We ran PBEsol on the band of the symmetric Al-O stretch of OH bonded to Al (mixed with the Al-O stretch of O bonded to Al and Si; bend of OH bonded to Al; one mode per cell) at the reacting site before the step Al-O-H* + Hf(NMe2)4 → Al-O-Hf(NMe2)3* + HNMe2 (earlier: AlMe3 monomer binds at O-H and loses Me as CH4, then H2O replaces the grafted group's Me with OH, releasing CH4 (twice)) on α-cristobalite SiO$_2$(101) slab bearing 4.9 single silanols (≡Si-OH) per square nanometer of surface (A$_{cell}$ = 1.6 nm²) (remark: not checked against measurements; less sure, as it couples to atoms that were held) and found that its infrared intensity per cell for polarization perpendicular to the surface is 30 km/mol.
When Be at the Al position in α-Al$_2$O$_3$ (charge 0, spin 1/2, about C1 symmetry, nucleus: Al with 6 O at 1.85 to 1.97 Å, 3.35 Å from the atom with the most spin) is calculated with PBEsol on HSE06 geometries, the e²qQ/h of ²⁷Al is 1.65 MHz and the net unpaired spin inside the atomic Voronoi polyhedron is 0.000 electrons.
We ran binary-encounter-Bethe (BEB) theory on G0W0 levels//ωB97X-D3(BJ) on gaseous TaH (name: tantalum monohydride) (remark: not checked against measurements; a ground state's spin is unsure) and found that its Maxwellian EII rate coefficient at kT_e = 2 eV is 1.6e-15 m³/s, its Maxwellian EII rate coefficient at kT_e = 3 eV is 7.4e-15 m³/s, its Maxwellian EII rate coefficient at kT_e = 5 eV is 2.9e-14 m³/s and its Maxwellian EII rate coefficient at kT_e = 10 eV is 9.4e-14 m³/s.
When a Zn atom (bonded to 3 O; 3.41 Å from the defect) at an O vacancy (charge +2; the missing O was bonded to 1 In and 3 Zn; nearest metals Zn at 2.0 Å, Zn at 2.0 Å, In at 2.4 Å, Zn at 2.5 Å and Zn at 2.9 Å) in amorphous 1:3:6 indium-gallium-zinc oxide is calculated with r²SCAN (remark: not checked against measurements; a learned potential made the glass; without the cell's charged background, about 0.2 eV higher per unit of positive charge; with the core hole its sign may differ), the initial-state zinc 1s core-electron binding energy minus its mean value in the film without defects is 0.56 eV and the ΔE$_B$(Zn 1s, initial state) with respect to the same site in the defect-free cell is -0.11 eV.
We ran transition-state theory on RPBE with r2SCAN+rVV10's prefactor on W/Ta(110) (single adatom, 1.5% biaxial tensile strain) (remark: not checked against measurements) and found that its hopping rate per path in the easiest direction at 25 °C is 0.029 s⁻¹, its hopping rate per path in the easiest direction at 100 °C is 18 s⁻¹, its hopping rate per path in the easiest direction at 250 °C is 28000 s⁻¹ and its hopping rate per path in the easiest direction at 400 °C is 1.6e+06 s⁻¹.
We ran harmonic transition-state theory on r2SCAN+rVV10//rev-vdW-DF2 on the reaction Ru(C6H6)(chd)* → Ru(C6H6)* + chd* on Al/Ru-terminated RuAl(110) (chd: 1,3-cyclohexadiene) (remark: the same calculation in rev-vdW-DF2 missed its lab check on barriers; the path may rise further; only an estimate, as no saddle converged; the slab's lower magnetic state isn't used) and found that its log10 of the rate constant of the forward reaction in s⁻¹ at 200 °C is 1.1, its log10 of the rate constant of the forward reaction in s⁻¹ at 300 °C is 3.1, its log10 of the rate constant of the forward reaction in s⁻¹ at 400 °C is 4.5, its log10 of the reverse rate constant in s⁻¹ at 300 °C, per site at unit coverages is -19.4 and its log10 γ at 300 °C, γ = reaction probability per gas-surface collision is -3.4.
When K at the Mo position in 2H-MoSe$_2$ is calculated with HSE06 (remark: this charge state isn't settled), the distance between K and its nearest neighbor Se in the +1 charge state is 2.75 Å, the off-centre displacement of the K atom at charge +1 is 0.67 Å, the distance between K and its nearest neighbor Se in the 0 charge state is 2.75 Å, the off-centre displacement of the K atom at charge 0 is 0.48 Å, the distance between K and its nearest neighbor Se in the -1 charge state is 2.79 Å and the off-centre displacement of the K atom at charge -1 is 0.04 Å.
When an O atom (in C3NiO3; bonded to C; O-C 1.16 Å; one of 2 alike) of the adsorbed product of the step Ni(CO)4 → Ni(CO)3* + CO* on pristine Ir(111) (coverage 0.98 × 10¹⁴ cm⁻²) is calculated with r2SCAN ΔSCF on r2SCAN+rVV10 geometries (remark: not checked against measurements; the product may have lower forms), the O 1s binding energy shift relative to O bonded to C in gas-phase Ni(CO)$_4$ (work function of the adsorbate-free surface added) is -3.43 eV, the O 1s BE shift, initial-state part (adsorbate-free surface WF added, reference: O bonded to C in gas-phase Ni(CO)$_4$) is -0.37 eV and the O 1s BE shift due to final-state effects, referenced to O bound to C in Ni(CO)$_4$ vapor (WF of the adsorbate-free surface added to the BE) is -3.06 eV.